Task: estimate the LDA result for Ge substituting for Zn in Cu2ZnSiSe4 (space group Pmn21) (1 in 4).
Answer: calculated widest band gap in the vicinity of the Fermi level 0.627 eV and calculated HOMO-LUMO energy gap ΔEHL 0.627 eV
Experiment gives undoped Cu2ZnSiSe4 (wurtz-stannite, Pmn21) a band gap of 2.15 eV (indirect, E perpendicular to c, extrapolated to 0 K).

Q: What does PBEsol give for V3Mn2ReCo3Pt3 (space group P-1) (remark: doubtful)?
A: The mixing energy relative to VMnCoPt and VReCoPt in the Pmmm structure is 10.18 meV/atom, the polycrystalline Poisson's ratio ν (Hill average) is 0.244, the isotropic aggregate VP is 5.813 km s⁻¹, the polycrystalline shear wave velocity is 3.383 km s⁻¹ and the Debye temperature from elastic wave velocities is 481.9 K.

Q: What does HSE06 give for Te_Cd (q = 0) (next to 4 Se) in CdHgSeTe (space group P3m1) (32-atom supercell, referenced to the pure elements) (remark: doubtful: it includes the strain energy of another functional's geometry)?
A: The defect formation energy is 2.6 eV.

Task: estimate the PBEsol result for TiNi3Zn2 (space group P-3m1).
Answer: V/N 12 A^3/atom

Task: estimate the r²SCAN result for Nb2Fe (space group I4/mcm).
Answer: formation energy from the elements 0.1 eV per atom

Task: estimate the r²SCAN result for Rh_Co (site 3 of 6) in IrCo11 (space group P-6m2) (Rh doping level: 9.09%).
Answer: density of electronic states g(E) within roughly 0.4 eV on either side of the Fermi level 0.859 states/eV per atom, spin polarisation in the vicinity of the Fermi level -55.28 %, total magnetization of the cell 18.82 μ_B and largest on-site spin moment 1.919 μ_B

Task: estimate the PBEsol result for O_i (q = 0) in LaIrZn11 (space group P-1) (26-atom supercell, referenced to the pure elements).
Answer: defect formation energy -2.4 eV

Q: What does r2SCAN+rVV10 give for Cu10In5B5Se19Br (space group P1)?
A: The largest on-site spin moment is 0.309 μ_B.

Q: What does HSE06 give for a (010) film of IrAsTe (about 12 Å thick)?
A: The electron affinity (EA) is 4.3 eV.

Task: estimate the rVV10 result for Sc4SeS3Te2 (space group Cm) (remark: doubtful: the gap is so narrow that the bands may be inverted).
Answer: conduction-band effective mass 0.54 m0

Task: estimate the B3LYP result for BaCaMo2O8 (space group I-4).
Answer: calculated band gap 5.6 eV

Q: What does PBEsol give for ScIrSn (space group P-62m)?
A: The V/N is 18 A^3/atom.